Calculated properties

HgSnSe2 [P6_3mc]; vdW-DF2; directional harmonic mean hole mass ⟨1/m_h*⟩⁻¹: 0.890 m_0
Na2KH3 [Immm]; LDA; directional harmonic mean hole mass ⟨1/m_h*⟩⁻¹: 1.472 m_0; VRH shear modulus G: 14.89 GPa; VRH-averaged elastic modulus E: 36.32 GPa; isotropic Poisson ratio (VRH): 0.220; longitudinal sound velocity v_l (polycrystalline): 5.202 km s⁻¹
Zn4CaS5 [I-4m2]; PBEsol; directional harmonic mean hole mass ⟨1/m_h*⟩⁻¹: 0.816 m_0
Pb2ZnO2Br2 [C2/m]; rVV10; directional harmonic mean hole mass ⟨1/m_h*⟩⁻¹: 0.962 m_0; VRH shear modulus G: 18.81 GPa; VRH-averaged elastic modulus E: 49.29 GPa; isotropic Poisson ratio (VRH): 0.310